According to TPSS, B3N2Sb (space group R32) has an electron effective mass of 0.86 m_0.

According to WC, B2PAs (space group P-4m2, No. 115) (pressurized to 4 GPa) has a theoretical direct band gap of 1.244 eV.